Computed values

Task: estimate the a mean-field microkinetic model on r2SCAN+rVV10//rev-vdW-DF2 (worse than guessing on published processes) result for thermal ALD of Ru on Ru(0001) from Ru(acac)2(CO)2, then N2H4 (doses: 10 Pa for 2 s then 100 Pa for 10 s, with 5 s purges, acac: acetylacetonate) (remark: this model missed its lab check; the model has no sink for the precursor's carbon, so any that stays limits growth).
Answer: ALD window lower temperature limit, 50–400 °C scan 350 °C

Q: What does a mean-field microkinetic model on optB88-vdW//rev-vdW-DF2 (worse than guessing on published processes) give for thermal atomic layer deposition of Rh on Rh(211) using [RhCl(CO)2]2 and N2H4 (doses: 10 Pa for 2 s then 100 Pa for 10 s, with 5 s purges) (remark: this model missed its lab check; every site acts as a step edge in the model; the model has no sink for the precursor's carbon, so any that stays limits growth)?
A: The ALD window lower temperature limit, 50–400 °C scan is 50 °C.